DFT results

Cu2GeTeS2 (space group Imm2); r2SCAN; density-of-states mass of conduction electrons: 0.48 m0; Nc at 300 K: 8.4e+18 cm^-3; energy separation to the next conduction band: 1.30 eV; effective hole mass: 0.42 m0; hole density-of-states effective mass: 0.73 m0; Nv at 300 K: 1.6e+19 cm^-3
K2TlMnCl8 (space group P-1); r2SCAN+U+rVV10; electron band mass: 3.30 m0
LaGd3O4Cl4 (space group Amm2); r2SCAN; number of electrons in occupied 4f states per Gd atom: 7.1; band center ε_4f − E_VBM of occupied Gd states: -2.44 eV; number of electrons in occupied 2p states per O atom: 4.8; band center ε_2p − E_VBM of occupied O states: -1.36 eV; number of electrons in occupied 3p states per Cl atom: 5.5; band center ε_3p − E_VBM of occupied Cl states: -1.92 eV
Na2Cu7O2(SeO3)4Cl4 (space group P-1); r2SCAN+U; Vzz(Na): 1.34 ×10²¹ V/m²; ηQ(Na): 0.43; magnitude of CQ(Na): 3.36 MHz; highest pure quadrupole resonance frequency of sodium: 1.73 MHz
CsMnZrSe3 (space group Cmcm); r2SCAN+rVV10; Vzz(Cs): 8.11 ×10²¹ V/m²; ηQ(Cs): 0.39; magnitude of CQ(Cs): 0.673 MHz; highest pure quadrupole resonance frequency of cesium: 0.142 MHz; Vzz(Mn): -3.23 ×10²¹ V/m²; ηQ(Mn): 0.10
Ca3Th2ZrN6 (space group C2/m); r2SCAN shifted to the HSE06 gap; principal refractive index at 589 nm (axis inclined 35° to c): 2.75; refractive index for 589 nm light polarised parallel to the b-axis: 3.06; refractive index at 589 nm in a direction 48° from the a axis: 3.24
Na2ThUN4 (space group P2/m); r2SCAN shifted to the HSE06 gap with spin–orbit coupling; calculated optical absorption onset relative to Eg: 0.33 eV; optical absorption edge at 10 μm⁻¹ (direct transitions only): 3.02 eV; coefficient of direct absorption for 589 nm light: 0.095 per μm; theoretical maximum power conversion efficiency of a 0.5 μm thick solar cell from direct absorption: 14.6 %
MnP4O12 (space group P21/c); r2SCAN+U shifted to the HSE06 gap; static index of refraction (electronic only): 1.80; high-frequency dielectric constant: 3.22; index of refraction n for 589 nm light: 1.86; birefringence in the long-wavelength limit: 0.042; 589 nm birefringence: 0.054; reciprocal dispersive power: 13
Sr3Ta2O2N4 (space group I4/mmm); r2SCAN; 450 nm reflectance: 28 %; 550 nm reflectance: 23 %; 633 nm reflectance: 23 %; 650 nm reflectance: 23 %
CuBeP (space group P4/nmm); r2SCAN; energy separation between the two highest valence bands: 0.00 eV
Ni3SnSe2S2 (space group C2); r2SCAN; stiffness coefficient c44: 36.4 GPa; stiffness coefficient c55: 16.1 GPa; stiffness coefficient c66: 30.5 GPa; stiffness coefficient c15: -9.6 GPa; stiffness coefficient c25: -2.2 GPa; stiffness coefficient c35: 5.1 GPa
C6H11N2O4P (space group C2221); HSE06; calculated VBM–CBM gap: 6.26 eV
V5Fe4Ru (space group P4/mmm); r2SCAN; ΔHf: -0.11 eV per atom
Cs3Cd(NO3)I4 (space group Pnma); r2SCAN+rVV10; energy separation between the two highest valence bands: 0.00 eV
Ti5WAl4 (space group P4/mmm); r2SCAN; mean atoms-in-molecules (AIM) basin volume for Ti: 12.3 Å³; mean atoms-in-molecules (AIM) basin volume for W: 23.7 Å³; mean atoms-in-molecules (AIM) basin volume for Al: 18.9 Å³
V8Ir (space group I4/mmm); r2SCAN; μ0M: 0.080 T; degree of spin polarisation at the Fermi energy: -10 %